Calculated properties

- Y2Co2Al in Immm, no. 71, ion: Co, by: vacancy, directions: 1: r2SCAN (on a learned potential's structures, which DFT didn't relax again where its forces were small, with any size correction from that potential's own relaxations) Co vacancy migration barrier along the lowest-energy path 0.86 eV